Relaxed structures from a DFT study of randomly placed Sb atoms on Al sites in Al3Sc (Pm-3m); 12.0 per 100 lattice sites, or 16% of the Al sites

They can include metastable forms, forms that only their symmetry keeps from distorting, and reference structures, such as a clean host or a free molecule. Many lattices were held, and may come from another functional. Learned potentials proposed many of the starting structures, and made any amorphous part.

A periodic cell (131 Al, 25 Sb and 52 Sc atoms), relaxed in PBEsol with the lattice free:
208
Lattice="0.0057 8.3391 -12.5162 -0.0058 12.5235 8.3541 16.6759 -0.0019 -0.0089" pbc="T T T"
Al 6.262 8.341 -10.45
Al 2.12 8.439 -10.516
Al 10.408 8.449 -10.504
Al 0.059 10.422 -10.483
Al 8.35 10.424 -10.487
Al 12.433 10.446 -10.507
Al 14.598 8.345 -10.425
Al 4.193 10.417 -10.442
Sb 10.396 6.226 -8.464
Sb 2.123 6.322 -8.514
Al 6.33 10.41 -8.486
Al 10.432 10.461 -8.463
Al 6.273 6.268 -8.354
Sc 4.2 8.322 -8.364
Sc 8.371 8.351 -8.364
Al 2.044 10.39 -8.39
Sb 14.574 10.444 -8.358
Sc 8.353 12.442 -8.424
Sc 4.169 12.506 -8.387
Sc 12.484 12.499 -8.372
Al 14.598 6.295 -8.344
Sc 12.482 8.342 -8.345
Sc 16.671 8.346 -8.339
Sc 0.023 12.46 -8.323
Al 2.096 14.549 -8.31
Al 14.615 14.473 -8.268
Sb 8.255 14.506 -6.455
Sb 4.287 10.402 -6.385
Al 6.243 12.472 -6.368
Al 10.417 4.226 -6.256
Al 2.04 8.221 -6.266
Al 6.362 8.283 -6.289
Al 0.008 10.412 -6.254
Al 8.226 10.472 -6.288
Al 10.444 12.307 -6.317
Al 2.065 12.614 -6.313
Al 12.562 14.521 -6.326
Al 0.049 14.573 -6.253
Al 4.154 14.599 -6.342
Al 14.64 16.468 -6.27
Al 2.12 16.679 -6.272
Al 6.207 16.818 -6.332
Sb 10.37 16.784 -6.348
Sb 2.105 4.138 -6.195
Al 6.249 4.16 -6.245
Al 14.619 4.179 -6.234
Al 8.243 6.193 -6.229
Al 12.648 6.22 -6.188
Al 4.337 6.31 -6.204
Al 16.502 6.302 -6.197
Al 14.56 8.295 -6.193
Sb 10.416 8.465 -6.194
Al 12.528 10.48 -6.206
Al 14.613 12.563 -6.201
Al 14.527 10.407 -4.254
Al 2.182 14.566 -4.262
Al 14.594 14.579 -4.28
Sc 0.009 4.178 -4.156
Sc 4.193 4.183 -4.154
Sc 8.35 4.17 -4.166
Sc 12.475 4.16 -4.176
Al 6.354 6.243 -4.208
Sc 4.196 8.342 -4.2
Sc 8.345 8.328 -4.172
Sc 12.49 8.331 -4.15
Sc 16.654 8.345 -4.15
Al 6.312 10.332 -4.171
Sb 2.103 10.425 -4.196
Sc 0.018 12.494 -4.158
Sc 4.258 12.486 -4.183
Sc 8.236 12.502 -4.172
Sc 12.505 12.498 -4.151
Sc 0.036 16.646 -4.165
Sc 4.159 16.719 -4.194
Sc 8.332 16.682 -4.203
Sc 12.507 16.688 -4.209
Al 6.243 18.794 -4.196
Sb 14.674 18.791 -4.156
Al 10.414 6.207 -4.105
Al 14.563 6.235 -4.128
Al 2.033 6.306 -4.136
Al 10.408 10.484 -4.066
Sb 10.378 14.483 -4.101
Sb 6.185 14.708 -4.11
Al 2.104 18.741 -4.036
Al 10.353 18.839 -3.986
Al 4.294 18.795 -2.162
Al 4.298 2.158 -2.077
Al 16.597 2.176 -2.086
Al 2.054 4.012 -2.137
Al 6.351 4.116 -2.085
Al 14.555 4.141 -2.108
Al 12.484 6.236 -2.088
Al 16.586 6.24 -2.143
Sb 4.329 6.254 -2.139
Al 8.299 6.252 -2.078
Al 2.087 8.318 -2.082
Al 10.413 8.308 -2.076
Al 14.492 8.264 -2.078
Al 6.336 8.412 -2.065
Al 8.397 10.33 -2.067
Al 12.496 10.409 -2.056
Al 14.504 12.425 -2.079
Al 2.226 12.588 -2.057
Sb 16.664 14.585 -2.08
Al 2.152 16.656 -2.137
Al 10.378 16.713 -2.105
Al 8.201 18.792 -2.137
Al 12.542 18.787 -2.1
Al 16.668 18.792 -2.091
Al 8.252 2.087 -2.019
Al 12.541 2.117 -2.023
Al 10.402 4.245 -2.021
Al 4.189 10.323 -2.021
Sb 16.538 10.427 -2.015
Sb 6.269 12.377 -1.98
Al 10.357 12.409 -1.991
Sb 12.649 14.629 -1.984
Al 4.073 14.683 -2.005
Al 6.241 16.753 -2.009
Al 14.619 16.802 -1.989
Al 8.398 14.649 -1.934
Al 10.388 2.114 -0.062
Al 14.577 6.158 -0.121
Sc 0.032 0.031 -0.006
Sc 4.183 0.022 -0.014
Sc 8.302 0.005 0.001
Sc 12.502 0.031 0.006
Al 6.254 2.081 0.027
Sc 16.647 4.126 -0.018
Sc 4.197 4.178 -0.016
Sc 8.32 4.172 -0.009
Sc 12.486 4.164 -0.021
Sb 2.007 6.142 0.005
Al 10.4 6.249 -0.009
Sc 0.027 8.342 -0.003
Sc 4.136 8.294 0.021
Sc 8.323 8.304 0.019
Sc 12.492 8.321 0.015
Al 10.322 10.388 -0.039
Al 2.152 10.506 -0.002
Al 14.535 10.481 0.026
Sc 0.022 12.546 0.027
Sc 4.178 12.519 0.015
Sc 8.327 12.532 0.03
Sc 12.472 12.535 0.046
Al 6.226 14.669 0.04
Sc 0.046 16.721 0.029
Sc 4.162 16.73 0.047
Sc 8.314 16.697 0.013
Sc 12.511 16.743 0.043
Al 14.577 2.101 0.071
Al 2.121 2.173 0.067
Al 6.321 6.246 0.063
Al 6.264 10.342 0.102
Al 2.145 14.566 0.068
Al 10.384 14.635 0.116
Al 14.625 14.656 0.158
Al 10.393 4.154 2.023
Al 14.562 4.245 2.016
Al 12.428 6.163 2.038
Sb 14.673 8.131 2.017
Al 10.313 12.559 2.042
Al 12.565 14.638 2.047
Al 2.103 4.078 2.149
Al 6.262 4.14 2.054
Al 4.258 6.191 2.11
Al 8.324 6.227 2.067
Al 6.235 8.348 2.081
Al 10.339 8.258 2.075
Al 8.314 10.436 2.059
Al 4.243 10.522 2.108
Sb 12.307 10.461 2.066
Al 0.045 10.579 2.055
Al 2.116 12.539 2.132
Al 6.26 12.52 2.088
Al 14.624 12.643 2.057
Al 4.271 14.55 2.109
Al 8.226 14.629 2.053
Al 16.641 14.583 2.108
Al 16.663 6.064 2.161
Sb 2.081 8.453 2.159
Al 10.453 6.184 4.033
Al 6.191 6.25 4.066
Sc 12.568 8.334 4.121
Sc 8.293 8.362 4.119
Al 6.239 10.465 4.135
Al 10.242 10.547 4.108
Al 14.573 14.65 4.15
Sc 0.014 8.311 4.197
Sc 4.182 8.349 4.153
Al 2.122 10.478 4.196
Sb 14.762 10.521 4.24
Sc 0.055 12.598 4.216
Sc 4.194 12.559 4.2
Sc 8.289 12.562 4.169
Sc 12.493 12.59 4.156
Al 2.118 14.606 4.156
Al 6.265 14.62 4.177
Sb 10.388 14.629 4.207
Al 4.216 10.41 6.249
Sb 12.368 10.574 6.221
Al 0.141 10.374 6.292
Al 8.23 10.518 6.256
Al 6.23 12.531 6.267
Al 10.292 12.548 6.336
Sb 2.12 12.587 6.304
Al 14.637 12.756 6.268

A periodic cell (131 Al, 25 Sb and 52 Sc atoms), relaxed in PBEsol with the lattice free:
208
Lattice="-12.4985 -8.3609 -4.1377 -8.3556 4.189 12.4656 -4.1657 12.5516 -8.2972" pbc="T T T"
Sb -14.496 4.117 -10.476
Al -12.449 6.296 -10.3
Al -6.236 10.442 -8.35
Sc -16.61 4.11 -8.259
Sc -12.525 4.173 -8.283
Al -10.404 6.256 -8.288
Sc -12.506 8.358 -8.287
Sc -8.332 8.355 -8.304
Sb -14.574 1.997 -8.201
Al -14.549 6.275 -8.069
Al -8.34 6.254 -6.257
Al -10.351 8.237 -6.272
Al -8.191 10.384 -6.296
Al -4.275 10.377 -6.306
Sb -12.472 -2.086 -6.223
Al -14.664 -0.017 -6.161
Al -10.336 0.074 -6.232
Al -12.429 2.103 -6.157
Al -18.716 4.197 -6.172
Al -10.401 4.188 -6.242
Al -20.756 6.229 -6.151
Al -16.717 6.256 -6.189
Al -12.457 6.282 -6.181
Al -14.704 8.341 -6.206
Al -6.23 8.336 -6.247
Al -6.28 12.429 -6.205
Al -16.712 2.156 -6.123
Al -14.572 4.237 -6.123
Al -10.347 6.22 -4.288
Al -6.225 6.207 -4.259
Al -14.648 6.342 -4.262
Al -10.336 -2.014 -4.176
Sc -12.501 0.02 -4.172
Sc -8.308 -0.007 -4.175
Al -14.598 2.021 -4.221
Al -10.438 2.101 -4.206
Al -6.255 2.093 -4.213
Sc -8.322 4.192 -4.173
Sc -4.156 4.213 -4.194
Sc -8.243 8.312 -4.17
Sc -4.179 8.35 -4.174
Al -6.217 10.498 -4.196
Sc -12.514 -4.22 -4.111
Al -14.649 -1.982 -4.106
Sc -16.709 0.023 -4.127
Sc -16.679 4.189 -4.106
Sc -12.51 4.175 -4.125
Al -18.763 6.263 -4.121
Sc -16.718 8.363 -4.126
Sc -12.419 8.408 -4.09
Sb -10.219 10.473 -4.144
Sc -8.267 12.588 -4.146
Al -18.749 2.183 -4.024
Sb -8.233 2.083 -2.15
Al -4.308 2.087 -2.199
Al -2.137 4.242 -2.157
Sb -10.391 -4.029 -2.061
Al -8.256 -1.999 -2.06
Al -12.546 -1.923 -2.098
Al -10.444 -0.111 -2.134
Al -6.169 -0.079 -2.092
Al -14.626 0.068 -2.056
Al -12.483 2.031 -2.136
Sb -14.69 4.033 -2.053
Al -10.422 4.237 -2.124
Al -6.159 4.291 -2.11
Al -8.3 6.124 -2.054
Al -4.088 6.237 -2.104
Al -20.835 6.281 -2.054
Sb -12.572 6.292 -2.077
Al -18.777 8.297 -2.128
Al -14.759 8.346 -2.054
Sb -6.244 8.335 -2.07
Al -16.617 10.485 -2.097
Al -6.258 -4.134 -2.019
Sb -14.664 -3.936 -2.008
Al -16.766 -1.971 -2.021
Al -18.716 0.109 -2.028
Al -16.738 2.04 -2.03
Al -18.758 4.199 -2.027
Al -16.739 6.308 -2.046
Sb -10.219 8.295 -1.978
Sb -12.747 10.507 -1.998
Al -8.214 10.594 -2.001
Al -10.351 12.702 -2.002
Sb -12.59 -6.354 -1.947
Sb -2.149 2.037 -0.269
Al -6.193 -2.143 -0.077
Al -18.823 6.281 -0.067
Sc -12.549 -4.158 0.014
Al -10.552 -1.99 0.032
Al -14.549 -1.945 0.025
Sc -12.535 0.042 0.012
Sc -8.345 0.04 0.018
Sc -4.142 -0.028 -0.045
Sc -16.694 0.052 0.049
Al -18.767 2.121 0.037
Al -6.155 2.191 -0.044
Sc -20.818 4.191 0.038
Sc -16.698 4.198 0.043
Sc -12.561 4.195 0
Sc -8.329 4.15 0.018
Sc -4.143 4.213 -0.003
Al -22.91 6.206 -0.044
Al -6.18 6.215 0.024
Sc -20.807 8.38 -0.019
Sc -16.727 8.356 0.038
Sc -12.496 8.376 0.013
Sb -18.761 10.47 -0.026
Al -14.779 10.471 0.033
Sc -12.508 12.547 0.038
Sc -8.32 12.563 0.046
Sc -16.69 -4.144 0.114
Al -14.617 2.04 0.094
Sb -10.51 2.113 0.11
Al -10.443 6.189 0.128
Al -14.616 6.329 0.093
Sc -8.268 8.381 0.076
Al -10.29 10.531 0.053
Al -10.428 14.584 0.132
Al -14.62 -6.305 0.17
Sb -8.525 -2.159 2.041
Sb -6.183 0.182 1.992
Al -22.916 4.174 2.026
Al -20.679 6.214 2.042
Al -14.541 -4.241 2.116
Al -12.581 -2.077 2.097
Sb -16.594 -1.995 2.125
Al -18.823 0.105 2.114
Al -14.542 0.098 2.127
Al -20.848 2.12 2.119
Al -16.673 2.115 2.105
Al -4.1 2.135 2.132
Al -18.816 4.077 2.114
Al -14.558 4.128 2.102
Al -6.163 4.095 2.108
Sb -16.75 6.261 2.11
Al -12.55 6.295 2.102
Sb -8.303 6.277 2.093
Al -14.618 8.376 2.096
Al -10.42 8.397 2.088
Sb -12.525 10.488 2.077
Al -8.344 10.479 2.136
Al -14.673 12.62 2.101
Al -10.348 12.599 2.118
Al -12.51 14.621 2.09
Al -10.538 -0.003 2.165
Al -12.591 2.119 2.194
Al -8.353 2.174 2.153
Al -10.527 4.186 2.197
Al -18.83 8.395 2.164
Al -16.642 10.458 2.168
Sc -16.684 -4.164 4.146
Al -10.6 -2.098 4.15
Sc -8.318 -0.045 4.124
Al -10.452 2.025 4.089
Al -18.702 2.103 4.137
Al -10.445 6.355 4.1
Sc -12.523 8.415 4.127
Sc -12.511 12.543 4.145
Sc -20.853 0.019 4.182
Sc -16.686 0.028 4.177
Sc -12.555 0.024 4.19
Al -14.631 2.116 4.175
Al -6.246 2.086 4.175
Sc -20.847 4.193 4.185
Sc -16.691 4.189 4.169
Sc -12.541 4.217 4.219
Sc -8.336 4.198 4.155
Al -14.618 6.288 4.153
Al -6.252 6.354 4.154
Sc -16.692 8.358 4.156
Sc -8.346 8.388 4.174
Al -14.659 10.475 4.229
Al -10.355 10.476 4.231
Al -14.54 -2.075 4.286
Al -18.812 -2.029 4.267
Al -18.837 6.285 4.263
Al -18.747 -4.215 6.232
Al -20.758 -2.077 6.206
Al -16.722 -2.091 6.156
Al -18.704 -0.013 6.249
Al -14.635 0.09 6.186
Al -10.541 0.111 6.243
Al -8.37 1.918 6.242
Al -12.616 2.045 6.244
Al -16.715 2.093 6.242
Sb -10.354 4.032 6.238
Al -14.671 4.095 6.237
Al -16.663 6.293 6.223
Sb -12.554 6.362 6.224
Al -8.371 6.391 6.246
Al -14.666 8.438 6.202
Al -10.383 8.451 6.23
Al -12.506 10.467 6.191
Sb -6.356 4.057 6.284
Al -18.704 -2.088 8.14
Al -10.483 10.493 8.198
Sc -16.685 -0.002 8.324
Sc -12.569 0.006 8.326
Al -14.614 2.081 8.328
Sc -12.507 4.166 8.256
Sc -8.363 4.186 8.35
Al -10.436 1.991 8.37
Al -10.397 6.317 8.498
Al -10.447 4.039 10.289
Al -12.529 2.076 10.37
Sc -8.347 4.175 12.436

A periodic cell (131 Al, 25 Sb and 52 Sc atoms), relaxed in PBEsol with the lattice free:
208
Lattice="-4.1455 12.4451 -0.0019 0.0128 0.0066 -16.8864 -16.5367 -4.1333 0.0147" pbc="T T T"
Sc -12.391 0.037 -16.87
Sc -8.285 0.024 -16.869
Sc -4.146 0.011 -16.876
Al -10.305 2.156 -16.851
Sc -8.279 4.142 -16.858
Sc -4.121 4.145 -16.882
Sc -16.516 4.166 -16.867
Sc -12.377 4.188 -16.86
Al -18.601 6.254 -16.86
Sb -10.297 6.26 -16.874
Sc -20.655 8.309 -16.866
Sc -16.484 8.321 -16.856
Sc -12.394 8.292 -16.876
Sc -8.254 8.325 -16.864
Sc -4.168 8.35 -16.863
Sb -10.343 10.368 -16.853
Sc -16.544 0.014 -16.84
Sb -6.209 6.219 -16.806
Al -6.272 10.397 -16.791
Sb -16.412 -2.109 -14.757
Al -12.487 -1.989 -14.756
Al -10.294 -0.077 -14.758
Al -14.466 0.045 -14.753
Al -2.106 0.002 -14.797
Al -4.178 2.046 -14.795
Al -8.302 2.074 -14.757
Al -14.443 4.188 -14.763
Sb -16.577 6.167 -14.751
Al -18.551 8.315 -14.765
Al -4.1 10.4 -14.799
Al -8.254 -1.977 -14.714
Al -6.222 0.123 -14.724
Sb -12.399 2.091 -14.744
Al -16.384 2.159 -14.699
Al -6.206 4.049 -14.714
Al -18.669 4.125 -14.692
Al -10.267 4.141 -14.7
Sb -2.142 4.189 -14.708
Al -12.431 6.172 -14.689
Sb -14.4 8.443 -14.745
Al -6.217 8.391 -14.693
Al -8.235 10.396 -14.712
Al -8.245 6.23 -14.624
Al -4.217 6.283 -14.631
Al -10.339 8.29 -14.631
Sc -4.131 0.104 -12.753
Al -10.391 10.459 -12.824
Al -6.139 10.46 -12.834
Sc -16.481 -4.104 -12.681
Sc -16.505 0.033 -12.659
Sc -8.294 0.031 -12.668
Al -6.237 2.096 -12.663
Sc -8.277 4.133 -12.651
Al -10.348 6.128 -12.717
Al -6.203 6.137 -12.728
Al -2.067 6.244 -12.658
Sc -16.488 8.31 -12.651
Sc -4.128 8.341 -12.677
Sc -12.396 0.027 -12.635
Al -10.294 2.083 -12.571
Sc -12.413 4.132 -12.635
Sc -4.148 4.124 -12.636
Sc -16.547 4.158 -12.612
Al -18.635 6.306 -12.642
Sc -12.399 8.292 -12.644
Sc -8.273 8.307 -12.649
Al -14.349 -2.056 -12.535
Al -10.341 -1.986 -12.548
Al -14.509 2.09 -12.524
Al -2.082 2.072 -12.502
Al -14.415 6.177 -12.502
Al -1.986 0.024 -10.71
Sb -8.289 10.56 -10.729
Al -16.406 -2.036 -10.648
Al -8.321 -2 -10.615
Al -6.285 0.121 -10.633
Al -8.302 2.097 -10.555
Al -4.23 2.08 -10.632
Al -6.211 4.142 -10.561
Al -2.02 4.249 -10.636
Al -8.263 6.062 -10.555
Sb -10.377 8.094 -10.589
Sb -6.136 8.14 -10.604
Al -18.556 8.303 -10.553
Al -14.438 8.308 -10.552
Al -4.104 10.509 -10.603
Al -12.353 -2.05 -10.515
Al -14.422 0.017 -10.524
Al -10.338 0.035 -10.529
Al -16.471 2.02 -10.517
Al -12.395 2.085 -10.543
Sb -18.625 4.135 -10.514
Al -14.491 4.145 -10.532
Al -10.368 4.166 -10.54
Al -12.48 6.125 -10.516
Al -4.145 6.068 -10.544
Al -16.465 6.297 -10.549
Sb -1.975 2.059 -8.666
Al -14.473 -2.102 -8.588
Al -10.251 -2.064 -8.533
Sc -4.186 0.042 -8.476
Al -10.349 2.087 -8.468
Al -6.272 2.073 -8.523
Al -14.462 2.152 -8.537
Sc -8.284 4.14 -8.46
Sc -4.112 4.086 -8.477
Sc -16.55 4.187 -8.459
Sc -16.509 8.303 -8.464
Sc -12.382 8.286 -8.467
Sc -8.27 8.359 -8.505
Sc -16.483 -4.116 -8.439
Sc -16.492 -0.005 -8.446
Sc -12.395 0.009 -8.406
Sc -8.28 0.021 -8.445
Sc -12.413 4.14 -8.443
Al -10.34 6.148 -8.377
Al -2.052 6.146 -8.385
Al -14.463 6.218 -8.428
Al -6.217 6.17 -8.372
Al -18.609 6.305 -8.373
Sc -4.162 8.326 -8.432
Sb -10.399 10.393 -8.22
Sb -6.189 10.469 -8.192
Al -6.268 4.184 -6.456
Al -4.121 6.19 -6.482
Al -8.338 2.098 -6.395
Al -16.551 2.194 -6.404
Al -14.465 4.082 -6.398
Al -18.611 4.218 -6.405
Al -1.985 4.17 -6.356
Al -16.574 6.246 -6.405
Al -12.34 6.208 -6.399
Al -8.358 6.233 -6.409
Al -14.388 8.258 -6.414
Al -16.506 -2.111 -6.261
Sb -12.31 -2.139 -6.346
Al -6.295 -0.02 -6.274
Sb -14.528 0.147 -6.328
Al -10.289 0.073 -6.339
Al -12.329 2.148 -6.349
Sb -4.1 2.071 -6.333
Al -10.332 4.159 -6.345
Al -18.638 8.278 -6.32
Al -6.222 8.263 -6.325
Al -8.376 -2.085 -6.245
Al -1.997 -0.007 -6.164
Al -10.356 8.25 -6.247
Al -8.32 10.397 -6.16
Al -4.049 10.368 -6.233
Sc -12.41 0.006 -4.272
Al -10.36 2.129 -4.304
Al -18.524 6.248 -4.287
Sb -6.196 6.172 -4.275
Al -6.255 10.366 -4.303
Al -10.297 -2.144 -4.182
Sc -16.539 0.009 -4.198
Sc -8.328 0.013 -4.21
Sc -4.181 0.049 -4.189
Al -14.477 2.164 -4.158
Sc -12.407 4.142 -4.242
Sc -8.32 4.143 -4.223
Sc -4.11 4.103 -4.193
Sc -16.534 4.196 -4.244
Sb -14.46 6.22 -4.199
Al -10.351 6.21 -4.234
Sb -2.071 6.226 -4.246
Sc -20.642 8.318 -4.184
Sc -16.52 8.288 -4.212
Sc -12.422 8.279 -4.217
Sc -8.269 8.284 -4.222
Sc -4.121 8.304 -4.229
Al -10.379 10.391 -4.212
Al -14.498 -2.094 -4.064
Sb -6.304 2.097 -4.077
Al -2.001 2.064 -4.097
Al -10.372 4.054 -2.17
Al -8.358 6.21 -2.179
Al -10.33 8.333 -2.247
Al -12.402 10.318 -2.159
Al -8.214 10.397 -2.172
Al -12.433 -2.105 -2.132
Al -14.447 0.005 -2.123
Sb -10.373 0.022 -2.115
Al -6.243 -0.024 -2.078
Al -2.129 0.051 -2.109
Al -16.402 2.076 -2.134
Al -12.496 2.141 -2.09
Al -2.048 4.01 -2.095
Al -14.473 4.115 -2.053
Al -18.536 4.265 -2.13
Al -12.356 6.222 -2.13
Al -4.183 6.246 -2.121
Al -18.54 8.355 -2.083
Al -6.28 8.365 -2.102
Sb -4.174 10.405 -2.123
Al -16.507 -2.074 -2.049
Al -8.301 2.132 -2.011
Al -4.108 2.073 -2.033
Al -6.218 4.092 -2.005
Al -16.593 6.256 -2.029
Al -14.471 8.388 -2.04
Al -14.411 6.192 -0.191
Al -14.388 -2.057 -0.108
Al -2.094 2.012 -0.116
Al -14.527 2.069 -0.077
Sb -18.611 2.16 -0.141
Al -10.332 -2.036 -0.008
Al -6.222 2.061 0.004
